Simulation summary

| crystal | space group | system | functional | remark | result |
|---|---|---|---|---|---|
| LaFeSnN (lanthanum iron tin nitride) | P4/nmm | spins antiparallel between neighbouring (110) planes | DFT-r2SCAN | - | electronic density of states near the Fermi level (within about 0.4 eV) 0.496 states/eV per atom; largest local magnetic moment (spin contribution) 2.686 Bohr magnetons; E − E_FM (reference started ferromagnetic) 242.2 meV per Fe atom |
| intermetallic CoVAl | I4mm | - | TM | - | electronic density of states near the Fermi level (within about 0.2 eV) 0.944 states/eV per atom; mean Fermi velocity ⟨v_F⟩ 2.052 10⁵ m/s |
| PbSnTe2 | Pmmm | - | DFT-PBEsol | - | E_f -0.32 eV atom⁻¹ |
| Pd5NiGe4 (palladium nickel germanide) | Pm | ε_[100] = +0.75%, uniaxial | HSE12s | - | volume per atom 15.3 Å3/atom |
| FeMg6Ge2 (iron magnesium germanide) | P-62m | biaxially strained by -1.5% in the (11-20) plane | DFT-PBEsol | - | electronic density of states near the Fermi level (within about 0.2 eV) 0.354 states/eV per atom; electron spin polarization in an energy window around E_F -10.77 %; largest local magnetic moment (spin contribution) 1.865 Bohr magnetons; E(ε) − E(0) 3.358 meV per atom; ⟨σ_∥⟩ (tension positive) -2.030 GPa |
| intermetallic Ba5AuZn4 | P4/mmm | ε_[100] = -0.75%, uniaxial | DFT-r2SCAN | - | lattice constant c 20.59 Å; density ρ 5.713 g/cm3; mean NN distance 3.495 Å; minimum first-shell coordination distance d_min of Au 3.464 Å; largest Au–ligand distance in the first coordination shell 3.464 Å; mean ε_trans 0.188 % |
| Ti4CdC3 (titanium cadmium carbide) | P6_3/mmc | - | BEEF-vdW | - | calculated band-gap energy 0.00 eV |
| YFe4Cu3O12 (yttrium iron copper oxide) | Im-3 | uudd state | AM05 | - | calculated band-gap energy 0.00 eV |
| CaPAsO6 | P312 | - | DFT-PBEsol | doubtful | hole conductivity effective mass (directional harmonic mean) 5.839 m₀ |
| CdZnGe2As4 | I-4 | ε_[001] = -0.8%, uniaxial | CHGNet 0.3.0 (machine-learned potential) | - | volume per atom 25.2 Å3/atom |
| GeI3 | R-3 | biaxially strained by -1.5% in the (10-10) plane | HSE06+D3 | - | volume per atom 45.6 Å3/atom |
| Nb2MoAl | Pm-3m | - | DFT-r2SCAN | - | volume per atom 16.9 Å3/atom |
| TlRuCrO6 (thallium ruthenium chromium oxide) | P-31m | - | DFT-PBEsol | doubtful | E_f -1.24 eV atom⁻¹ |
| Sr2RhCdN | P4/mmm | -1% uniaxial strain along [001] | DFT-r2SCAN | - | mean ε_trans 0.323 % |
| intermetallic Sc3CoAg2 | P4/mmm | biaxially strained by +1.5% in the (001) plane | DFT-PBEsol | - | magnetic moment 0.08 μB/atom |
| C18H8N4Te2 | C2/m | biaxially strained by +2% in the (001) plane | HSE06+D3(BJ) | - | volume per atom 11.2 Å3/atom |